Computed values

tetragonal HfTiNbN3 in I4mm, +1% uniaxial strain along [110]; DFT (PBEsol); avg. transverse strain εT -0.173 %